* ordered TiSnS₃.₅Se₀.₅ [P3m1]: PET-OMAD-S+D3(BJ) (machine-learned potential) C44 17.75 GPa, isotropic Poisson ratio (VRH) 0.244
* Sc₂Sr₃O₅Te [P4/mmm]: SevenNet-l3i5 (machine-learned potential) C44 29.21 GPa, isotropic Poisson ratio (VRH) 0.304, polycrystalline longitudinal sound velocity 5.203 km/s, transverse elastic wave velocity in the polycrystal 2.759 km/s, Debye temperature (elastic) 350.7 K
* FePb4 [P4/mcc]: PET-OMat-S (machine-learned potential) C44 13.64 GPa, max. Γ phonon freq. (computed cell) 163.5 1/cm, isotropic Poisson ratio (VRH) 0.305, polycrystalline longitudinal sound velocity 2.080 km/s, transverse elastic wave velocity in the polycrystal 1.102 km/s, Debye temperature (elastic) 120.7 K
* Na2ZrSO6 [R-3]: MACE-MPA-0 (machine-learned potential) C44 83.73 GPa, isotropic Poisson ratio (VRH) 0.278, polycrystalline longitudinal sound velocity 8.125 km/s, transverse elastic wave velocity in the polycrystal 4.508 km/s, Debye temperature (elastic) 678.3 K
* Nb3TaMo4 [P4/mmm]: MACE-MPA-0 (machine-learned potential) C44 41.83 GPa, isotropic Poisson ratio (VRH) 0.370, polycrystalline longitudinal sound velocity 5.879 km/s, transverse elastic wave velocity in the polycrystal 2.669 km/s, Debye temperature (elastic) 349.0 K
* SnSc₂O [P6₃/mmc]: MACE-MPA-0 (machine-learned potential) C44 56.68 GPa, isotropic Poisson ratio (VRH) 0.259, polycrystalline longitudinal sound velocity 5.490 km/s, transverse elastic wave velocity in the polycrystal 3.132 km/s, Debye temperature (elastic) 401.8 K
* In₃Cr₄Hf [P4/mmm]: PET-OMat-S (machine-learned potential) C44 74.21 GPa, isotropic Poisson ratio (VRH) 0.241, polycrystalline longitudinal sound velocity 3.919 km/s, transverse elastic wave velocity in the polycrystal 2.288 km/s, Debye temperature (elastic) 290.1 K
* Ga₂Cu₄TiSc [P4/mmm]: MACE-MPA-0 (machine-learned potential) C44 39.60 GPa, isotropic Poisson ratio (VRH) 0.376, polycrystalline longitudinal sound velocity 4.473 km/s, transverse elastic wave velocity in the polycrystal 1.995 km/s, Debye temperature (elastic) 274.5 K
* ordered Al₀.₅In₀.₅S [R3̄m], on the lattice of ScInS2: PBEsol C44 16.44 GPa, isotropic Poisson ratio (VRH) 0.295, polycrystalline longitudinal sound velocity 4.277 km/s, transverse elastic wave velocity in the polycrystal 2.307 km/s, Debye temperature (elastic) 275.3 K
* MgBeGe₂P₄ [I4̄]: PET-OMAD-S (machine-learned potential) C44 50.61 GPa, isotropic Poisson ratio (VRH) 0.282, polycrystalline longitudinal sound velocity 6.328 km/s, transverse elastic wave velocity in the polycrystal 3.484 km/s, Debye temperature (elastic) 429.3 K
* BiCuLi₂S₄ [I4̄2m]: MACE-MPA-0 (machine-learned potential) C44 18.03 GPa, isotropic Poisson ratio (VRH) 0.358, polycrystalline longitudinal sound velocity 3.752 km/s, transverse elastic wave velocity in the polycrystal 1.765 km/s, Debye temperature (elastic) 211.9 K
* ordered Cd₀.₂₅Hg₀.₇₅S₀.₅Te₀.₅ [R3m]: MACE-MPA-0 (machine-learned potential) C44 10.97 GPa, isotropic Poisson ratio (VRH) 0.347, polycrystalline longitudinal sound velocity 2.909 km/s, transverse elastic wave velocity in the polycrystal 1.408 km/s, Debye temperature (elastic) 148.3 K
* Sc2IrCu [Fm-3m]: optB86b-vdW C44 63.97 GPa, isotropic Poisson ratio (VRH) 0.338, polycrystalline longitudinal sound velocity 4.798 km/s, transverse elastic wave velocity in the polycrystal 2.372 km/s, Debye temperature (elastic) 310.6 K
* ordered Sn₀.₈Ge₀.₂Te [R3̄m]: r²SCAN C44 49.96 GPa, isotropic Poisson ratio (VRH) 0.209, polycrystalline longitudinal sound velocity 3.753 km/s, transverse elastic wave velocity in the polycrystal 2.277 km/s, Debye temperature (elastic) 238.2 K [experiment: Sn0.8Ge0.2Te (alloy, NaCl type, Fm-3m): Debye temperature 130 K (powder, effective value for Sn atoms, cubic phase, p-type, Mössbauer recoilless fraction)]
* CuInO [R3̄m]: MACE-MPA-0 (machine-learned potential) (remark: doubtful: it relaxed to a cell whose proportions differ from the given one's by over 8%) C44 2.22 GPa, isotropic Poisson ratio (VRH) 0.444
* Cs [Im-3m]: r²SCAN C44 1.22 GPa, isotropic Poisson ratio (VRH) 0.340 [experiment: C44 1.48 GPa (bcc, single crystal, 78 K), Poisson's ratio 0.295 (bcc, 298 K)]
* TiFe3Al2 [P4/mmm]: PET-OMat-S (machine-learned potential) C44 97.32 GPa, isotropic Poisson ratio (VRH) 0.273, polycrystalline longitudinal sound velocity 6.730 km/s, transverse elastic wave velocity in the polycrystal 3.759 km/s, Debye temperature (elastic) 540.0 K
* ZrPbN₂ [R3̄m], on the lattice of CaZrN2: PBEsol C44 138.2 GPa, isotropic Poisson ratio (VRH) 0.294, polycrystalline longitudinal sound velocity 6.344 km/s, transverse elastic wave velocity in the polycrystal 3.427 km/s, Debye temperature (elastic) 484.4 K
* Pt₂ZrLi [P4/mmm], on the lattice of LiNbPt2: MACE-MPA-0 (machine-learned potential) C44 78.36 GPa, isotropic Poisson ratio (VRH) 0.330, polycrystalline longitudinal sound velocity 4.313 km/s, transverse elastic wave velocity in the polycrystal 2.172 km/s, Debye temperature (elastic) 295.0 K
* Hf5Mo4Fe [P4/mmm]: SevenNet-l3i5 (machine-learned potential) C44 15.65 GPa, isotropic Poisson ratio (VRH) 0.434, polycrystalline longitudinal sound velocity 4.068 km/s, transverse elastic wave velocity in the polycrystal 1.387 km/s, Debye temperature (elastic) 179.7 K
* ordered Sn₀.₅Si₆.₅C [P4̄2m]: GFN1-xTB (tight binding) C44 58.19 GPa, isotropic Poisson ratio (VRH) 0.305, empirical-model Hv 6.978 GPa, polycrystalline longitudinal sound velocity 7.773 km/s, transverse elastic wave velocity in the polycrystal 4.114 km/s, Debye temperature (elastic) 510.4 K
* B₄P₂AsSb [P3m1]: PET-OMat-S (machine-learned potential) C44 98.89 GPa, isotropic Poisson ratio (VRH) 0.162, empirical-model Hv 17.18 GPa, polycrystalline longitudinal sound velocity 7.920 km/s, transverse elastic wave velocity in the polycrystal 5.032 km/s, Debye temperature (elastic) 684.4 K
* BiTaNa₂O₆ [R3]: MACE-MPA-0 (machine-learned potential) C44 39.03 GPa, isotropic Poisson ratio (VRH) 0.295, polycrystalline longitudinal sound velocity 5.235 km/s, transverse elastic wave velocity in the polycrystal 2.821 km/s, Debye temperature (elastic) 398.2 K
* CoCr₄Zr [P4/mmm]: SevenNet-l3i5 (machine-learned potential) C44 57.16 GPa, isotropic Poisson ratio (VRH) 0.394, polycrystalline longitudinal sound velocity 6.008 km/s, transverse elastic wave velocity in the polycrystal 2.516 km/s, Debye temperature (elastic) 355.7 K